Cd2TeS (P-4m2) | r2SCAN with spin–orbit coupling | VB split-off energy 0.52 eV | valence-band spin splitting 0.00 meV | spin splitting of the conduction band 0.00 meV
BaSrCdSb<sub>2</sub> (Cmc2<sub>1</sub>) | r2SCAN with spin–orbit coupling | VB split-off energy 0.57 eV | valence-band spin splitting 0.00 meV | k-linear spin-splitting coefficient of the valence band 0.09 eV Å | spin splitting of the conduction band 0.00 meV | conduction-band spin-splitting coefficient α 0.18 eV Å
Ac<sub>2</sub>SeSF<sub>2</sub> (P-3m1) | r2SCAN with spin–orbit coupling | VB split-off energy 0.50 eV | valence-band spin splitting 0.00 meV | k-linear spin-splitting coefficient of the valence band 0.00 eV Å | spin splitting of the conduction band 0.00 meV | conduction-band spin-splitting coefficient α 0.00 eV Å
NaCa<sub>2</sub>AcS<sub>4</sub> (P2/m) | r2SCAN with spin–orbit coupling | VB split-off energy 0.070 eV | valence-band spin splitting 0.00 meV | k-linear spin-splitting coefficient of the valence band 0.00 eV Å | spin splitting of the conduction band 0.00 meV | conduction-band spin-splitting coefficient α 0.00 eV Å
ordered Mg<sub>0.5</sub>Hg<sub>0.5</sub>Te (P3m1) | r2SCAN with spin–orbit coupling | VB split-off energy 0.72 eV | valence-band spin splitting 0.00 meV | k-linear spin-splitting coefficient of the valence band 0.06 eV Å | spin splitting of the conduction band 20 meV | conduction-band spin-splitting coefficient α 1.2 eV Å
YScN<sub>2</sub> (P4/mmm) | r2SCAN with spin–orbit coupling | VB split-off energy 0.063 eV | valence-band spin splitting 0.00 meV | k-linear spin-splitting coefficient of the valence band 0.00 eV Å | spin splitting of the conduction band 0.00 meV | conduction-band spin-splitting coefficient α 0.00 eV Å
luzonite-type In<sub>0.25</sub>Ga<sub>0.75</sub>As | r2SCAN with spin–orbit coupling | VB split-off energy 0.34 eV | valence-band spin splitting 0.00 meV | spin splitting of the conduction band 0.00 meV
KMgCl<sub>3</sub> (potassium magnesium chloride) (Pm-3m) | r2SCAN with spin–orbit coupling | VB split-off energy 0.067 eV | valence-band spin splitting 0.00 meV | k-linear spin-splitting coefficient of the valence band 0.00 eV Å | spin splitting of the conduction band 0.00 meV | conduction-band spin-splitting coefficient α 0.00 eV Å